Cu (#225), atomic Se adsorbate on the (111)-oriented surface, unreconstructed vicinal (557) surface with A-type steps (close-packed, square microfacet), terrace width 12.4 Å, one Se per 7.6 Å of step length, Se in the hcp hollow site at the terrace center, bound to 3 terrace Cu atoms; RPBE on rescaled PBEsol geometries (remark: not checked against measurements); energy relative to the most stable terrace site: 0.09 eV